Computed values

HISS gives the (100) surface of Pd3Cu7 (C2/m) (12.9 Å film) (remark: doubtful: it includes the strain energy of another functional's geometry) a specific surface energy of 1.5 J/m2.